Calculated properties

* ZrPtSSe3 (Pm, monoclinic), 2D sheet, 2 ML: r²SCAN+D3(BJ) (remark: doubtful) CBM effective mass 0.50 m_0
* Mg8Sn2Se5STe4 (Pm): DFT-r2SCAN (remark: doubtful) CBM effective mass 0.27 m_0
* In4GaP4Sb (Imm2, orthorhombic): DFT-r2SCAN CBM effective mass 0.06 m_0
* Ba3Sr3Bi2SbCl3 (Cm, monoclinic): DFT (LDA) CBM effective mass 0.19 m_0
* K3AgH4 (Imm2, orthorhombic): EV93 CBM effective mass 0.79 m_0
* ordered W0.5Mo0.5Te2 (Cmm2, orthorhombic), 2D sheet, 2 ML: DFT-r2SCAN CBM effective mass 0.41 m_0
* Y3Sc2InN6 (C2/m, monoclinic): DFT-r2SCAN (remark: doubtful) CBM effective mass 0.35 m_0
* Al2GaS3 (C2/m, monoclinic): r²SCAN+D3(BJ) CBM effective mass 0.78 m_0
* BiSb3S6 (P21/m, monoclinic): DFT-r2SCAN CBM effective mass 0.30 m_0
* RbAuS2 (P4/mbm, tetragonal): HLE17 CBM effective mass 0.89 m_0
* Rh4Bi3PS4 (R3): mBJ CBM effective mass 0.51 m_0
* Sc2AsPO8 (Amm2, orthorhombic): DFT-r2SCAN CBM effective mass 1.06 m_0
* KIrSe2 (R-3m, rhombohedral): N12-SX CBM effective mass 0.34 m_0
* Cu4TiTe4 (I-42m, tetragonal): DFT-PBEsol CBM effective mass 0.80 m_0
* MgZn3Se3Te (R3m): DFT-PBEsol CBM effective mass 0.11 m_0
* Be2HgZnS4 (Cm, monoclinic): DFT-r2SCAN CBM effective mass 0.24 m_0